First-principles data

Q: What does PET-OMat-S (machine-learned potential) give for VWIrPt [Pmmm]?
A: The bulk elastic modulus is 285 GPa.

Q: What does PET-OMat-S (machine-learned potential) give for MgMn3SeTe3 [C2]?
A: The E_f is -0.3 eV per atom.

Q: What does SCAN+rVV10 give for thortveitite (Sc2Si2O7)?
A: The E_f is -3.6 eV per atom.

Q: What does DFT (PBEsol) give for YAlO3 perovskite (-2.4% isotropic strain within the (001) plane)?
A: The low-frequency dielectric constant is 17.
In the lab, unstrained YAlO3 (Pnma) shows a static permittivity of 15.7 (at microwave frequency).